First-principles data

1. Fe6AlSi5 in Immm, (001) surface, 11.7 Å film: DFT (PBEsol) ⟨dNN⟩ 2.361 Å, film thickness measured between the outermost atomic centers 9.939 Å, separation of the closest pair of atoms 2.345 Å
2. SrInP in Pnma, (100) surface plane, 3.7 Å thick film: DFT (r2SCAN) ⟨dNN⟩ 2.587 Å, film thickness measured between the outermost atomic centers 1.665 Å, separation of the closest pair of atoms 2.429 Å
3. Li3NdBi2 in P-3m1, (11-20) surface plane, 4.7 Å thick film: DFT (PBEsol) ⟨dNN⟩ 2.866 Å, film thickness measured between the outermost atomic centers 2.982 Å, separation of the closest pair of atoms 2.786 Å
4. Bi3SbTe2 in C2/c, (010) surface, 7.0 Å film: DFT (PBEsol) ⟨dNN⟩ 3.046 Å, film thickness measured between the outermost atomic centers 4.557 Å, separation of the closest pair of atoms 2.988 Å
5. VPt2S4Te2 in C2/m, nanosheet, 2 layers thick: r2SCAN+D3(BJ) ⟨dNN⟩ 2.433 Å, thickness t measured between outermost atomic centres 9.412 Å, mean interlayer spacing ⟨d⟩ 6.059 Å
6. Ca2MgPt2 in Immm, (100) surface plane, 8.6 Å thick film: DFT (r2SCAN) ⟨dNN⟩ 2.707 Å, film thickness measured between the outermost atomic centers 6.571 Å, separation of the closest pair of atoms 2.579 Å
7. AlCu, thin (010)-oriented layer, thickness ≈ 8 Å, indices referred to the ordered cell, In substituted for the outermost Al: DFT (PBEsol) ⟨dNN⟩ 2.484 Å, thickness t measured between outermost atomic centres 6.929 Å, nearest-neighbour separation between a substitutional atom and the host film 2.549 Å
8. YTi2Ru3 in P4/mmm, (110) surface plane, 8.8 Å thick film: DFT (r2SCAN) ⟨dNN⟩ 2.599 Å, film thickness measured between the outermost atomic centers 7.588 Å, separation of the closest pair of atoms 2.513 Å
9. Ni5In in Cmmm, (100) surface plane, 5.5 Å thick film: DFT (PBEsol) ⟨dNN⟩ 2.437 Å, film thickness measured between the outermost atomic centers 4.167 Å, separation of the closest pair of atoms 2.340 Å
10. Mn2ZnC in R-3m, (11-20) surface plane, 5.6 Å thick film: DFT (PBEsol) ⟨dNN⟩ 2.037 Å, film thickness measured between the outermost atomic centers 4.268 Å, separation of the closest pair of atoms 1.852 Å
11. Y2Pt2In3 in C2/m, (110) surface plane, 11.9 Å thick film: DFT (r2SCAN) ⟨dNN⟩ 2.754 Å, film thickness measured between the outermost atomic centers 10.36 Å, separation of the closest pair of atoms 2.644 Å
12. BaSrSi in F-43m, (110) surface plane, 10.9 Å thick film: DFT (r2SCAN) ⟨dNN⟩ 3.242 Å, film thickness measured between the outermost atomic centers 8.599 Å, separation of the closest pair of atoms 3.126 Å
13. Sr3RhIn3Sn2 in P-62m, (10-10) surface plane, 13.3 Å thick film: DFT (r2SCAN) ⟨dNN⟩ 3.008 Å, film thickness measured between the outermost atomic centers 12.03 Å, separation of the closest pair of atoms 2.934 Å
14. Nb4InC2Se in P-6m2, (11-20) surface, 6.5 Å film: DFT (r2SCAN) ⟨dNN⟩ 2.295 Å, film thickness measured between the outermost atomic centers 6.053 Å, separation of the closest pair of atoms 2.085 Å
15. Sc2Se in Pnma, (100) surface, 14.4 Å film: DFT (r2SCAN) ⟨dNN⟩ 2.727 Å, film thickness measured between the outermost atomic centers 13.53 Å, separation of the closest pair of atoms 2.671 Å
16. V3Mo2Rh in P4/mmm, (101) surface plane, 5.7 Å thick film: DFT (r2SCAN) ⟨dNN⟩ 2.458 Å, film thickness measured between the outermost atomic centers 4.371 Å, separation of the closest pair of atoms 2.406 Å
17. Sc8AgGa2 in C2/m, (110) surface plane, 8.9 Å thick film: DFT (PBEsol) ⟨dNN⟩ 2.754 Å, film thickness measured between the outermost atomic centers 8.407 Å, separation of the closest pair of atoms 2.708 Å
18. pyrite-type GeN2 in Pa-3, (110) surface plane, 8.3 Å thick film: DFT (r2SCAN) ⟨dNN⟩ 1.582 Å, film thickness measured between the outermost atomic centers 7.955 Å, separation of the closest pair of atoms 1.248 Å
19. Pd4AuSn in C2/m, (110) surface plane, 14.2 Å thick film: DFT (r2SCAN) ⟨dNN⟩ 2.739 Å, film thickness measured between the outermost atomic centers 12.82 Å, separation of the closest pair of atoms 2.645 Å
20. ScAgGe in P-6m2, (11-20) surface plane, 4.3 Å thick film: DFT (r2SCAN) ⟨dNN⟩ 2.737 Å, film thickness measured between the outermost atomic centers 3.035 Å, separation of the closest pair of atoms 2.711 Å
21. inverse Heusler Mn2FeAl, (110) surface plane, 4.0 Å thick film: DFT (PBEsol) (remark: doubtful) ⟨dNN⟩ 2.283 Å, film thickness measured between the outermost atomic centers 2.692 Å, separation of the closest pair of atoms 2.190 Å
22. MgZr2Ir3 in P4/mmm, (101) surface, 12.4 Å film: DFT (r2SCAN) ⟨dNN⟩ 2.703 Å, film thickness measured between the outermost atomic centers 11.22 Å, separation of the closest pair of atoms 2.525 Å
23. TiRh3 in Pm-3m, (111) surface, 11.0 Å film: DFT (r2SCAN) ⟨dNN⟩ 2.615 Å, film thickness measured between the outermost atomic centers 8.734 Å, separation of the closest pair of atoms 2.554 Å
24. TiSnSSe3 in Cm, nanosheet, 2 layers thick: r2SCAN+D3(BJ) ⟨dNN⟩ 2.550 Å, thickness t measured between outermost atomic centres 9.204 Å, mean interlayer spacing ⟨d⟩ 6.101 Å
25. MgZrN2 in Pnma, (100) surface plane, 9.6 Å thick film: hybrid DFT (HSE06) ⟨dNN⟩ 2.053 Å, film thickness measured between the outermost atomic centers 7.817 Å, separation of the closest pair of atoms 1.978 Å
26. Ca3Zn2Si4 in C2/m, (110) surface plane, 7.7 Å thick film: DFT (r2SCAN) ⟨dNN⟩ 2.546 Å, film thickness measured between the outermost atomic centers 6.240 Å, separation of the closest pair of atoms 2.305 Å
27. VCoSi in P63mc, (11-20) surface plane, 5.8 Å thick film: DFT (r2SCAN) ⟨dNN⟩ 2.279 Å, film thickness measured between the outermost atomic centers 4.075 Å, separation of the closest pair of atoms 2.255 Å
28. Sc5Co in C2/m, (100) surface plane, 10.1 Å thick film: DFT (r2SCAN) ⟨dNN⟩ 2.745 Å, film thickness measured between the outermost atomic centers 8.277 Å, separation of the closest pair of atoms 2.580 Å
29. HfPt2 in I4/mmm, (101) surface plane, 12.7 Å thick film: DFT (r2SCAN) ⟨dNN⟩ 2.728 Å, film thickness measured between the outermost atomic centers 11.55 Å, separation of the closest pair of atoms 2.671 Å
30. Y3AgZn2 in P4/mmm, (110) surface plane, 7.5 Å thick film: DFT (r2SCAN) ⟨dNN⟩ 3.033 Å, film thickness measured between the outermost atomic centers 5.060 Å, separation of the closest pair of atoms 2.974 Å
31. W2Co in I4/mcm, (101) surface plane, 11.1 Å thick film: DFT (r2SCAN) ⟨dNN⟩ 2.453 Å, film thickness measured between the outermost atomic centers 9.523 Å, separation of the closest pair of atoms 2.353 Å
32. 2H-CdI2 in P-3m1, nanosheet, 2 layers thick: r2SCAN+rVV10 ⟨dNN⟩ 3.001 Å, thickness t measured between outermost atomic centres 10.40 Å, mean interlayer spacing ⟨d⟩ 6.948 Å